First-principles data

- Al2O3 film on the As-terminated In0.5Ga0.5As(001) substrate, Al atom (bonded to 1 F at 1.70 Å and 4 O at 1.82 to 2.03 Å; bonded to the added F; 2.3 Å into the amorphous Al2O3 from the interface) at an As dangling bond (backed by one As, one Ga and one In) with added F (charge -2; at the interface) in a stack: r2SCAN ΔSCF on HSE06 geometries (remark: atoms' shifts narrowly missed their lab check; one small model of the interface; the alloy is an ordered stand-in; the passivant doesn't stay bonded at the defect; the defect has rebonded away from its first site; the frozen core made Al's shifts 12% off in test molecules) Al 2p CLS vs. the same atom with the defect absent -1.14 eV
- diamond (C), Al_C–Al_C, charge 0, atom: Al with 9 C at 1.77 to 2.15 Å and 1 Al at 2.21 Å, part of the defect: r2SCAN ΔSCF (remark: such values missed their lab check, which had only other elements; one k-point can split like atoms by about 0.3 eV) Al 2p XPS chemical shift vs. Al on the C site (q = -1) 4.29 eV, Al 2p initial-state CLS vs. Al_C (q = -1) 4.26 eV, core-hole screening contribution to the Al 2p binding-energy shift with respect to substitutional Al_C with charge -1 0.03 eV
- ordered Hf0.5Zr0.5O2 [No. 7], Al_Zr–La_Zr, polar orthorhombic phase, Hf and Zr in alternate (001) planes, charge -2, atom: Al with 5 O at 1.83 to 2.12 Å, part of the defect: r2SCAN ΔSCF (remark: such values missed their lab check, which had only other elements) Al 2p XPS chemical shift vs. Al on the Hf site (q = -1) -0.23 eV, Al 2p initial-state CLS vs. Al_Hf (q = -1) -0.27 eV, core-hole screening contribution to the Al 2p binding-energy shift with respect to substitutional Al_Hf with charge -1 0.04 eV
- wurtzite AlN, Be_Al–Va_N, charge 0, atom: Al with 3 N at 1.89 to 1.90 Å, 1.9 Å from the defect: HSE06 ΔSCF on r2SCAN geometries (remark: such values missed their lab check, which had only other elements) Al 2p binding energy shift with respect to the pristine bulk 0.10 eV
- Al2O3 film on the As-terminated GaAs(001) substrate, Al atom (bonded to 4 O at 1.79 to 1.91 Å and 1 Cl at 2.32 Å; bonded to the added Cl; 2.1 Å into the amorphous Al2O3 from the interface) at an As dangling bond (backed by two Ga) with added Cl (charge 0; 0.5 Å into the GaAs from the interface) in a stack: r2SCAN ΔSCF on HSE06 geometries (remark: atoms' shifts narrowly missed their lab check; one small model of the interface; the passivant doesn't stay bonded at the defect; the defect has rebonded away from its first site; the frozen core made Al's shifts 12% off in test molecules) Al 2p BE shift (reference: mean peak position inside the amorphous Al2O3, defect absent) -0.14 eV
- α-Al2O3 [R-3c], F on O's site next to Zn on Al's site, charge -2, atom: Al with 1 F at 1.77 Å and 5 O at 1.89 to 2.05 Å, 1.8 Å from the defect: PBEsol ΔSCF on r2SCAN geometries (remark: such values missed their lab check, which had only other elements) Al 2p binding energy shift with respect to the pristine bulk -0.69 eV
- all-amorphous ZrO2-on-Al2O3 stack, Al atom (bonded to 4 O at 1.74 to 1.81 Å; 2.8 Å from the defect's centre; 1.7 Å into the amorphous Al2O3 from the interface) at an O vacancy (charge 0; 0.9 Å into the amorphous Al2O3 from the interface) in a stack: r2SCAN ΔSCF on HSE06 geometries (remark: atoms' shifts narrowly missed their lab check; one small model of the interface; includes a wider rearrangement of the stack; the frozen core made Al's shifts 12% off in test molecules) Al 2p BE shift (reference: mean peak position inside the amorphous Al2O3, defect absent) 0.13 eV
- a-Al2O3/1L-MoS2 heterostructure, Al atom (bonded to 3 O at 1.68 to 1.81 Å and 1 S at 2.41 Å; bonded to the added S; 2.0 Å into the amorphous Al2O3 from the interface) at S on O's site (charge +2; 0.6 Å into the amorphous Al2O3 from the interface) in a stack: HSE06 ΔSCF on HSE06+D3(BJ) geometries (remark: atoms' shifts narrowly missed their lab check; one small model of the interface; includes a wider rearrangement of the stack; atoms move off their sites; the frozen core made Al's shifts 12% off in test molecules) Al 2p BE shift (reference: mean peak position inside the amorphous Al2O3, defect absent) 0.34 eV